Within hybrid DFT (HSE06), TaKSe<sub>3</sub> (space group Pna2<sub>1</sub>) is found to have a calculated bandgap of 0.18 eV. Within r2SCAN+U, NiSr<sub>2</sub>PoO<sub>6</sub> (space group P2<sub>1</sub>/c) is found to have a calculated bandgap of 0.92 eV.